According to r2SCAN+rVV10, a t-HfO₂ (110) slab in vacuum (P42/nmc, 8 cation layers) (indexed on a 3.6 × 3.6 × 5.2 Å cell, with 2 × (O replaced by 2 F) on each face per 26 Å² cell) (remark: not checked against measurements; it may have no barrier to the lower form; only metastable) has an in-plane cation–anion polar displacement magnitude δ∥ at the film center of 0.106 angstrom and an out-of-plane cation–anion polar displacement magnitude δ⊥ at the film center of 0.003 angstrom.
At the r2SCAN+rVV10 level, a free-standing (110) film of 8 cation layers cut from anatase (I41/amd) TiO2 (bare) (remark: not checked against measurements) shows an in-plane cation–anion polar displacement magnitude δ∥ at the film center of 0.046 angstrom and an out-of-plane cation–anion polar displacement magnitude δ⊥ at the film center of 0.000 angstrom.
According to r2SCAN+rVV10, a free-standing (100) film of 3 cation layers cut from antipolar orthorhombic (Pbca) Hf0.5Zr0.5O2 (indexed on a 10.0 × 5.2 × 5.1 Å cell, Hf and Zr in alternate planes, bare) (remark: not checked against measurements; it may have no barrier to the lower form; only metastable) has an in-plane cation–anion polar displacement magnitude δ∥ at the film center of 0.095 angstrom and an out-of-plane cation–anion polar displacement magnitude δ⊥ at the film center of 0.017 angstrom.
According to r2SCAN+rVV10, a free-standing (011) film of 5 cation layers cut from antipolar orthorhombic (Pbca) ZrO2 (indexed on a 10.1 × 5.3 × 5.1 Å cell, bare) (remark: not checked against measurements) has an in-plane cation–anion polar displacement magnitude δ∥ at the film center of 0.042 angstrom and an out-of-plane cation–anion polar displacement magnitude δ⊥ at the film center of 0.000 angstrom.